Simulation summary

Q: What does HSE06 on r²SCAN geometries give for an In atom (bonded to 5 O; to 6 O without the defect; 2.48 Å from the defect) at an O vacancy holding one H (charge -1; as H on metal; the missing O was bonded to 1 In, 2 Ga and 1 Zn; nearest metals Zn at 1.8 Å, Ga at 2.2 Å, Ga at 2.4 Å, In at 2.5 Å and Ga at 2.9 Å) in amorphous InGaZnO4 (remark: such values missed their lab check, which had only other elements; a learned potential made the glass; it may ionize in a larger cell; metals trap two of the electrons, and in HSE06 such forms are almost never as stable as charge +1; includes a lasting rearrangement of the glass)?
A: The quadrupole coupling C_Q of ¹¹⁵In is 350 MHz.